Relaxed structures from a DFT study of the gas-phase ligand exchange InF3 + BCl3 → InClF2 + BCl2F

They can include metastable forms and fragments. Learned potentials proposed many of the starting structures.

The products' complex (1 B, 3 Cl, 3 F and 1 In atoms, singlet), relaxed in ωB97X-D3(BJ):
8
pbc="F F F"
In 1.04 0.494 0.996
F 0.45 -1.004 -0.415
F -0.667 0.946 -0.214
F 2.503 1.419 0.191
Cl 0.517 -0.033 3.122
B -0.832 -0.385 -0.889
Cl -0.807 -0.189 -2.655
Cl -2.204 -1.249 -0.136

The reactants' complex (1 B, 3 Cl, 3 F and 1 In atoms, singlet), relaxed in ωB97X-D3(BJ):
8
pbc="F F F"
In 0.196 1.207 -1.143
F -1.641 0.814 -1.605
F 0.619 2.318 0.384
F 1.541 1.015 -2.523
Cl -1.327 -0.074 1.555
B -0.205 -1.338 1.251
Cl 0.907 -1.184 -0.133
Cl -0.09 -2.759 2.213
